Calculated properties

formula, space group, system, method, result
GaIn3N3As, #6, "-3.6% strain along the [100] axis, no transverse cell relaxation", PBEsol, DOS within ~0.2 eV of EF 0.110 states/eV per atom; strain energy 15.90 meV atom⁻¹; uniaxial stress σ (positive in tension) -8.276 GPa
Sc2Se2Te, #160, under biaxial strain of -1.5% in the (0001) plane, MACE-MPA-0+D3(BJ) (machine-learned potential), mean atomic volume 24 Å³/atom